Formula; System; Method; Remark; net Co deposition per ALD cycle at 200 °C [atoms/nm²]; net Si deposition per ALD cycle at 200 °C [atoms/nm²]
thermal ALD of CoSi₂ on Co/Si-terminated CoSi₂(110) using Co(acac)3 followed by SiH₃N(CH₃)₂; doses: 10 Pa for 2 s then 100 Pa for 10 s, with 5 s purges, acac: acetylacetonate; a mean-field microkinetic model on RPBE//rev-vdW-DF2 (worse than guessing on published processes); "this model missed its lab check; the model has no sink for the precursor's carbon, so any that stays limits growth; no growth of CoSi2, with solid C favoured; that may be false, as this functional puts deposition too far uphill; not yet steady"; 0.0072; 0.014